First-principles data

Crystal  Symmetry  System  Functional  Remark  Transverse Lorentz-force magnetoresistance Δρ/ρ (mean over three axes, B × MFP = 100 T nm) [%]  Transverse Lorentz-force magnetoresistance Δρ/ρ (mean over three axes, B × MFP = 1000 T nm) [%]  Longitudinal orbital magnetoresistance Δρ/ρ at Bℓ = 100 T nm, averaged over three axes [%]  Longitudinal orbital magnetoresistance Δρ/ρ at Bℓ = 1000 T nm, averaged over three axes [%]
osbornite (TiN)  -  r²SCAN geometry  HSE06 + Boltzmann transport with a constant mean free path  not checked against measurements  0.26  7.8  0.11  2.1
BaCuAs  P63/mmc  r2SCAN structure  PBEsol + Boltzmann transport with a constant mean free path  not checked against measurements; without dispersion, so weakly bound layers or chains may lie too far apart; it has a gap, or nearly one, in some functional, so may be no metal  1.6  110  0.061  1.7
cubic Y₃PbC  No. 221  r²SCAN geometry  HSE06 + Boltzmann transport with a constant mean free path  not checked against measurements  0.47  18  0.077  1.5
B2 HfRu  -  r²SCAN geometry  r2SCAN+SOC + Boltzmann transport with a constant mean free path  not checked against measurements  1.1  45  0.042  0.72
cubic MoAl₁₂  No. 204  r²SCAN geometry  r2SCAN+SOC + Boltzmann transport with a constant mean free path  not checked against measurements  4.0  100  2.2  38
hexagonal WNiP₂  No. 194  r²SCAN geometry  r2SCAN + Boltzmann transport with a constant mean free path  not checked against measurements  1.2  60  0.56  14
hexagonal LuAuSi  No. 187  r²SCAN geometry  r2SCAN+SOC + Boltzmann transport with a constant mean free path  not checked against measurements  1.4  75  0.23  5.0
trigonal CaAl₂Ge₂  No. 164  r²SCAN geometry  r2SCAN+SOC + Boltzmann transport with a constant mean free path  not checked against measurements; its Fermi surface is small, so slight doping could change this greatly  3.9  180  1.0  16
NiB  Cmcm  r2SCAN structure, axes a < c < b  r2SCAN + Boltzmann transport with a constant mean free path  not checked against measurements  0.69  20  0.63  13
trigonal Ti₃O  No. 163  r²SCAN geometry  PBEsol + Boltzmann transport with a constant mean free path  not checked against measurements  1.8  45  0.82  14
ZrSi2-type HfSi₂  -  r2SCAN-optimized geometry with lattice parameters c < a < b  HSE06 + Boltzmann transport with a constant mean free path  not checked against measurements  2.0  55  1.2  30
L12 ZrRh₃  -  r²SCAN geometry  r2SCAN + Boltzmann transport with a constant mean free path  not checked against measurements  0.40  18  0.18  3.7
YB4  P4/mbm  r2SCAN structure  r2SCAN+SOC + Boltzmann transport with a constant mean free path  not checked against measurements  4.4  110  1.7  23
monoclinic Pd₃Bi₂S₂  No. 12  DFT structure at the r2SCAN level, a axis longest and c shortest  LAK + Boltzmann transport with a constant mean free path  not checked against measurements  1.6  47  0.78  16
hexagonal Lu₃Ni₇B₂  No. 194  r²SCAN geometry  r2SCAN + Boltzmann transport with a constant mean free path  not checked against measurements  2.5  53  1.1  19
CaRh2Ge2  I4/mmm  r2SCAN structure  HSE06 + Boltzmann transport with a constant mean free path  not checked against measurements  0.35  13  0.14  6.3
Mo2IrB2  Pnnm  r2SCAN structure, axes c < a < b  PBEsol + Boltzmann transport with a constant mean free path  not checked against measurements  2.9  55  1.1  19
orthorhombic TaRuSi  No. 46  r2SCAN-optimized geometry with lattice parameters c < a < b  HSE06 + Boltzmann transport with a constant mean free path  not checked against measurements  2.2  78  0.56  14
CrB-type NbB  No. 63  r2SCAN-optimized geometry with lattice parameters c < a < b  PBEsol + Boltzmann transport with a constant mean free path  not checked against measurements  1.3  46  0.83  28
orthorhombic K₃Hg₁₁  No. 71  r2SCAN-relaxed structure, a < b < c  r2SCAN + Boltzmann transport with a constant mean free path  not checked against measurements  7.2  130  4.0  47
cubic TiFe  No. 221  r²SCAN geometry  PBEsol + Boltzmann transport with a constant mean free path  not checked against measurements  0.91  38  0.048  0.95
hexagonal LaPdSb  No. 194  r²SCAN geometry  r2SCAN+SOC + Boltzmann transport with a constant mean free path  not checked against measurements; without dispersion, so weakly bound layers or chains may lie too far apart  3.1  110  0.21  3.1
cubic perovskite CaNiH₃  -  r²SCAN geometry  LAK + Boltzmann transport with a constant mean free path  not checked against measurements  0.34  13  0.058  0.91
TaB  Cmcm  r2SCAN structure, axes c < a < b  PBEsol + Boltzmann transport with a constant mean free path  not checked against measurements  1.3  48  0.86  27
hexagonal BaCdGe  No. 194  r²SCAN geometry  r2SCAN+SOC + Boltzmann transport with a constant mean free path  not checked against measurements; its Fermi surface is small, so slight doping could change this greatly  2.8  160  0.15  2.6
hexagonal La₇Ir₃  No. 186  r²SCAN geometry  r2SCAN+SOC + Boltzmann transport with a constant mean free path  not checked against measurements  7.2  140  2.9  36
hexagonal ZrCo₆Ge₆  No. 191  r²SCAN geometry  LAK + Boltzmann transport with a constant mean free path  not checked against measurements  1.7  40  0.63  14
cubic CaPb₃  No. 221  r²SCAN geometry  PBEsol + Boltzmann transport with a constant mean free path  not checked against measurements; the lattice has imaginary phonons at 295 K in one or more functionals  6.9  140  2.4  21
TaNiB  Cmcm  r2SCAN structure, axes c < a < b  HSE06 + Boltzmann transport with a constant mean free path  not checked against measurements  1.6  53  0.67  15
CaPdSi  P21/c  r2SCAN structure, axes b < a < c  r2SCAN + Boltzmann transport with a constant mean free path  not checked against measurements  1.9  50  0.91  20
orthorhombic LaNi₂AsN  No. 63  r2SCAN-optimized geometry with lattice parameters a < c < b  PBEsol + Boltzmann transport with a constant mean free path  not checked against measurements  2.0  47  0.71  15
γ-MoC  No. 187  r²SCAN geometry  PBEsol + Boltzmann transport with a constant mean free path  not checked against measurements  0.40  25  0.027  0.82